First-principles data

Calculations on a Ti dopant on an In site (Ti(In)) in InAl2BN4 in P-42m (1/8 substitution) with optPBE-vdW (remark: doubtful: it includes the strain energy of another functional's geometry) yield a ΔE_sub of -3.21 eV. With HSE06, we obtain for a Pt dopant on a Ni site (Pt(Ni)) in MoNiCu2 in P4mm (1/8 substitution) a ΔE_sub of -0.87 eV. Calculations on a Zn dopant on a Ni site (Zn(Ni)) (site 3 of 3) in Mn2Ni5Ge in Pbam (1/20 substitution) with MACE-MPA-0 (machine-learned potential) yield a ΔE_sub of 0.12 eV. With r2SCAN+D3(BJ)+SOC, we obtain for a Sc dopant on a Ca site (Sc(Ca)) in CaGeO3 perovskite in Pnma (1/8 substitution) a ΔE_sub of 0.52 eV. With PET-OMat-S (machine-learned potential), we obtain for W substituting for Nb in VNb2TaC4 in P4/mmm (1 in 8) a ΔE_sub of 1.21 eV. With r2SCAN+SOC, we obtain for Ir substituting for Sn in alpha-Sn in Fd-3m (1 in 32) a ΔE_sub of 1.43 eV. With r2SCAN, we obtain for a S dopant on a Sb site (S(Sb)) (site 1 of 7) in In7GaAsSb7 in Cm (1/21 substitution) (remark: doubtful) a ΔE_sub of -0.39 eV. Calculations on a Pt dopant on a Ni site (Pt(Ni)) (next to 6 Au and 6 Ni) in Ni7Au2 in P-31m (1/21 substitution) with PBEsol yield a ΔE_sub of 0.21 eV. Calculations on Be substituting for Ge in beta-MoGe2 in I4/mmm (1 in 18) with PBEsol yield a ΔE_sub of 0.53 eV. Calculations on Cr substituting for Mo in Mo3S4 in R-3 (1 in 12) with r2SCAN yield a ΔE_sub of 0.52 eV. Calculations on a Te dopant on a Se site (Te(Se)) in ordered Mg0.75Zn0.25Se in P-43m (1/16 substitution) with r2SCAN+D3(BJ)-ATM (remark: doubtful: it includes the strain energy of another functional's geometry) yield a ΔE_sub of 0.91 eV. Calculations on a Ga dopant on a Si site (Ga(Si)) (3-fold site) in La2CuSi2 in C2/m (1/12 substitution) with r2SCAN yield a ΔE_sub of 0.41 eV. Calculations on an I dopant on a Cl site (I(Cl)) (next to 5 Ag and 1 Na) in NaAg2Cl3 in I4/mmm (1/15 substitution) with MS-PBEl yield a ΔE_sub of 0.41 eV. With PBEsol, we obtain for a Mg dopant on a Zn site (Mg(Zn)) (next to 12 Zn) in PdZn7 in Fm-3m (1/28 substitution) a ΔE_sub of 0.04 eV. With r2SCAN, we obtain for a Sb dopant on a P site (Sb(P)) (site 1 of 6) in In4Ga3P6As in R3m (1/18 substitution) a ΔE_sub of 0.34 eV. Calculations on Br substituting for Cl in SmBi2O4Cl in P4/mmm (1 in 4) with HSE06 (remark: doubtful: it includes the strain energy of another functional's geometry) yield a ΔE_sub of 0.29 eV. With HSE06, we obtain for an Ir dopant on a Pt site (Ir(Pt)) in LiLaPtSn in F-43m (1/8 substitution) (remark: doubtful: it includes the strain energy of another functional's geometry) a ΔE_sub of 1.45 eV. Calculations on a Sc dopant on a Hf site (Sc(Hf)) in Hf2Pt9Zn in P4/mmm (1/8 substitution) with PBEsol yield a ΔE_sub of 0.21 eV. With HSE06, we obtain for a Si dopant on an Al site (Si(Al)) in Zr5AlSb3 in P6_3/mcm (1/4 substitution) a ΔE_sub of -0.98 eV. Calculations on Ti substituting for Mo in V3Mo in Fm-3m (1 in 8) with PET-OMAD-S (machine-learned potential) yield a ΔE_sub of 0.49 eV. Calculations on a Pd dopant on a Ni site (Pd(Ni)) in CoNiZn2 in Fm-3m (1/8 substitution) with GAM (remark: doubtful: it includes the strain energy of another functional's geometry) yield a ΔE_sub of -0.29 eV. Calculations on a Zn dopant on a Cu site (Zn(Cu)) in Cu2HgSnS2Te2 in C2 (1/8 substitution) with HSE06 yield a ΔE_sub of 0.09 eV. With PBEsol, we obtain for a Sc dopant on a Ta site (Sc(Ta)) (14-fold site) in Ta8V in I4/mmm (1/24 substitution) (remark: doubtful) a ΔE_sub of 0.81 eV. With r2SCAN+SOC, we obtain for Pt substituting for Ag in Ca2IrAgC in P4/mmm (1 in 6) (remark: doubtful: it includes the strain energy of another functional's geometry) a ΔE_sub of -0.53 eV.